Simulation summary

formula	symmetry	case	method	result
Cd3 Mg1 O8 Pb2	R-3m, no. 166	constrained to the MgCd3Sn2O8 lattice	r²SCAN	mean distance to the closest neighbouring atom 2.095 Å; mean bond length between the Pb site and its 4 nearest neighbours 2.060 Å
Hg4SSeTe2	R3m	on the lattice of Cd4SSeTe2	r²SCAN	mean distance to the closest neighbouring atom 2.679 Å; mean bond length between the Hg site and its 4 nearest neighbours 2.725 Å